Computed values

| formula | symmetry | system | theory | result |
|---|---|---|---|---|
| O8 S1 Se1 Sn1 | No. 147 | - | G0W0@r²SCAN (with r²SCAN's spin-orbit coupling added) | computed least direct gap by G0W0 with spin-orbit coupling 5.86 eV; computed excess of the least direct gap over the band gap by G0W0 with spin-orbit coupling 0.14 eV |
| platinum antimonide Pt3Sb | No. 139 | - | r²SCAN | energy of formation -0.18 eV/atom |
| As2 Se7 Sr10 | No. 12 | neutral Se vacancy | r²SCAN | change of the net moment by a vacancy 0.00 μB |
| CaTa2F12 | P21 | - | r²SCAN+rVV10 | shear modulus 10 GPa; Young's modulus 26 GPa |
| double perovskite La2MgIrO6 | - | - | PBEsol+U, of the electrons alone, at long wavelengths | birefringence 0.322; refractive index 2.562 |
| CaTh(PO4)2 | Pnma | - | r²SCAN | computed band gap 5.49 eV |
| magnesium hafnium carbide MgHf3C2 | No. 194 | - | r²SCAN | density 9.86 g/cm³; energy above competing phases 27 meV/atom; cohesive energy 6.75 eV/atom; states at Fermi level 0.31 per eV per atom |
| rhodium vanadium sulfide RhV4S8 | No. 2 | (01-1) surface plane | r²SCAN | adsorption energy of whole H2 in r2SCAN -0.13 eV |
| RhPt | R-3m | - | r²SCAN | energy of formation 0.00 eV/atom |
| manganese nickel copper germanide Mn4Ni6CuGe6 | No. 229 | - | r²SCAN | largest atomic moment 4.04 μB; magnetisation 0.00 T; size of the spin polarisation at Fermi level 0.00 %; lead of parallel spins over the best other order -11 meV per magnetic atom |
| samarium platinum germanide SmPt2Ge2 | No. 129 | (112) surface plane | RPBE | adsorption energy of O by RPBE 0.03 eV; adsorption energy of CO by RPBE -0.81 eV; adsorption energy of O less that of CO by RPBE 0.84 eV |
| La-Ga compound LaGa6 | No. 125 | (101) surface plane | r²SCAN | surface energy 0.85 J/m2 |